{"compound": "Al2W2S5O3", "space_group": "Imm2, orthorhombic", "method": "r²SCAN", "remark": "doubtful: the cell and its end members may not have kept one structure", "energy of mixing from WAlO4 and WAlS4 in the Cmmm structure [meV/atom]": 74.33}
{"compound": "Al2W2SO7", "space_group": "Imm2, orthorhombic", "method": "GGA-PBEsol", "remark": "doubtful: the cell and its end members may not have kept one structure", "energy of mixing from WAlO4 and WAlS4 in the Cmmm structure [meV/atom]": 193.6}